DFT results

Formula & System & Functional & E_vac − E_CBM [eV] \\
\hline
hafnium(IV) oxide & thin film exposing the (001) face, approximately 8 Å thick & RPBE & 1.9 \\